DFT results

* FK$_2$O$_{10}$ScSi$_4$ in I4/m: r²SCAN rms vibrational amplitude of potassium along a single axis at T = 298 K 0.120 Å, rms vibrational amplitude of scandium along a single axis at T = 298 K 0.070 Å, rms vibrational amplitude of silicon along a single axis at T = 298 K 0.073 Å, rms vibrational amplitude of oxygen along a single axis at T = 298 K 0.110 Å, rms vibrational amplitude of fluorine along a single axis at T = 298 K 0.133 Å
* MgSnN$_2$ (magnesium tin nitride) in I$\bar{4}$2d: r²SCAN rms vibrational amplitude of magnesium along a single axis at T = 298 K 0.074 Å, rms vibrational amplitude of tin along a single axis at T = 298 K 0.064 Å, rms vibrational amplitude of nitrogen along a single axis at T = 298 K 0.073 Å
* MnNaO$_4$V in Pnma: r²SCAN+U rms vibrational amplitude of sodium along a single axis at T = 298 K 0.131 Å, rms vibrational amplitude of manganese along a single axis at T = 298 K 0.112 Å, rms vibrational amplitude of vanadium along a single axis at T = 298 K 0.078 Å, rms vibrational amplitude of oxygen along a single axis at T = 298 K 0.110 Å
* Ca4GeN4 in P21/c: r²SCAN rms vibrational amplitude of calcium along a single axis at T = 298 K 0.083 Å, rms vibrational amplitude of germanium along a single axis at T = 298 K 0.064 Å, rms vibrational amplitude of nitrogen along a single axis at T = 298 K 0.084 Å
* Na$_4$TiO$_4$ (sodium orthotitanate) in P$\bar{1}$: r²SCAN rms vibrational amplitude of sodium along a single axis at T = 298 K 0.112 Å, rms vibrational amplitude of titanium along a single axis at T = 298 K 0.079 Å, rms vibrational amplitude of oxygen along a single axis at T = 298 K 0.104 Å
* Ba3Al2Ge2 in Immm: r²SCAN rms vibrational amplitude of barium along a single axis at T = 298 K 0.112 Å, rms vibrational amplitude of aluminum along a single axis at T = 298 K 0.107 Å, rms vibrational amplitude of germanium along a single axis at T = 298 K 0.108 Å
* O$_9$Rb$_2$Si$_4$ in P6$_3$/m: r²SCAN rms vibrational amplitude of rubidium along a single axis at T = 298 K 0.102 Å, rms vibrational amplitude of silicon along a single axis at T = 298 K 0.059 Å, rms vibrational amplitude of oxygen along a single axis at T = 298 K 0.083 Å
* Ta2VO6 in C2/m: r²SCAN+U rms vibrational amplitude of tantalum along a single axis at T = 298 K 0.060 Å, rms vibrational amplitude of vanadium along a single axis at T = 298 K 0.079 Å, rms vibrational amplitude of oxygen along a single axis at T = 298 K 0.086 Å
* ordered Ba$_{0.8}$Ca$_{0.2}$F$_2$ in I4/m: r²SCAN rms vibrational amplitude of barium along a single axis at T = 298 K 0.090 Å, rms vibrational amplitude of calcium along a single axis at T = 298 K 0.096 Å, rms vibrational amplitude of fluorine along a single axis at T = 298 K 0.114 Å
* B$_2$Co$_3$Ho in P6/mmm: r²SCAN rms vibrational amplitude of holmium along a single axis at T = 298 K 0.065 Å, rms vibrational amplitude of cobalt along a single axis at T = 298 K 0.058 Å, rms vibrational amplitude of boron along a single axis at T = 298 K 0.070 Å
* AsSeSi in Pnna: r²SCAN+rVV10 rms vibrational amplitude of silicon along a single axis at T = 298 K 0.105 Å, rms vibrational amplitude of arsenic along a single axis at T = 298 K 0.107 Å, rms vibrational amplitude of selenium along a single axis at T = 298 K 0.122 Å
* Sn(SeO$_3$)$_2$ (stannic selenite) in Pa$\bar{3}$: r²SCAN rms vibrational amplitude of tin along a single axis at T = 298 K 0.086 Å, rms vibrational amplitude of selenium along a single axis at T = 298 K 0.099 Å, rms vibrational amplitude of oxygen along a single axis at T = 298 K 0.135 Å
* CrCu$_2$GaO$_4$ in P$\bar{3}$m1: r²SCAN+U rms vibrational amplitude of copper along a single axis at T = 298 K 0.098 Å, rms vibrational amplitude of gallium along a single axis at T = 298 K 0.063 Å, rms vibrational amplitude of chromium along a single axis at T = 298 K 0.059 Å, rms vibrational amplitude of oxygen along a single axis at T = 298 K 0.068 Å
* Al$_2$GeO$_4$ in Ama2: r²SCAN rms vibrational amplitude of aluminum along a single axis at T = 298 K 0.079 Å, rms vibrational amplitude of germanium along a single axis at T = 298 K 0.085 Å, rms vibrational amplitude of oxygen along a single axis at T = 298 K 0.097 Å
* SrTiF6·2H2O in P21/c: r²SCAN rms vibrational amplitude of strontium along a single axis at T = 298 K 0.115 Å, rms vibrational amplitude of titanium along a single axis at T = 298 K 0.107 Å, rms vibrational amplitude of oxygen along a single axis at T = 298 K 0.151 Å, rms vibrational amplitude of hydrogen along a single axis at T = 298 K 0.221 Å, rms vibrational amplitude of fluorine along a single axis at T = 298 K 0.167 Å
* Ba3YFe2O9 in P3m1: r²SCAN+U rms vibrational amplitude of barium along a single axis at T = 298 K 0.091 Å, rms vibrational amplitude of yttrium along a single axis at T = 298 K 0.062 Å, rms vibrational amplitude of iron along a single axis at T = 298 K 0.061 Å, rms vibrational amplitude of oxygen along a single axis at T = 298 K 0.095 Å
* CrF$_6$Mo in R$\bar{3}$: r²SCAN+U rms vibrational amplitude of chromium along a single axis at T = 298 K 0.072 Å, rms vibrational amplitude of molybdenum along a single axis at T = 298 K 0.071 Å, rms vibrational amplitude of fluorine along a single axis at T = 298 K 0.105 Å
* Tl$_3$PS$_4$ (thallium tetrathiophosphate) in Pnma: r²SCAN+rVV10 rms vibrational amplitude of thallium along a single axis at T = 298 K 0.184 Å, rms vibrational amplitude of phosphorus along a single axis at T = 298 K 0.135 Å, rms vibrational amplitude of sulfur along a single axis at T = 298 K 0.159 Å
* CoMgO$_6$Te in P$\bar{3}$1c: r²SCAN+U rms vibrational amplitude of magnesium along a single axis at T = 298 K 0.077 Å, rms vibrational amplitude of cobalt along a single axis at T = 298 K 0.057 Å, rms vibrational amplitude of tellurium along a single axis at T = 298 K 0.056 Å, rms vibrational amplitude of oxygen along a single axis at T = 298 K 0.072 Å
* Na$_4$P$_2$S$_6$ (sodium hexathiohypodiphosphate) in C2/m: r²SCAN rms vibrational amplitude of sodium along a single axis at T = 298 K 0.153 Å, rms vibrational amplitude of phosphorus along a single axis at T = 298 K 0.104 Å, rms vibrational amplitude of sulfur along a single axis at T = 298 K 0.128 Å
* CaGa2As2 in P63/mmc: r²SCAN rms vibrational amplitude of calcium along a single axis at T = 298 K 0.100 Å, rms vibrational amplitude of gallium along a single axis at T = 298 K 0.095 Å, rms vibrational amplitude of arsenic along a single axis at T = 298 K 0.087 Å
* FeGa2S4 in I-42m: r²SCAN rms vibrational amplitude of iron along a single axis at T = 298 K 0.101 Å, rms vibrational amplitude of gallium along a single axis at T = 298 K 0.094 Å, rms vibrational amplitude of sulfur along a single axis at T = 298 K 0.097 Å
* BaFS in C2/m: r²SCAN rms vibrational amplitude of barium along a single axis at T = 298 K 0.101 Å, rms vibrational amplitude of sulfur along a single axis at T = 298 K 0.120 Å, rms vibrational amplitude of fluorine along a single axis at T = 298 K 0.117 Å
* Ba$_2$Ge$_2$MnO$_7$ in P$\bar{4}$2$_1$m: r²SCAN+U rms vibrational amplitude of barium along a single axis at T = 298 K 0.096 Å, rms vibrational amplitude of manganese along a single axis at T = 298 K 0.093 Å, rms vibrational amplitude of germanium along a single axis at T = 298 K 0.080 Å, rms vibrational amplitude of oxygen along a single axis at T = 298 K 0.109 Å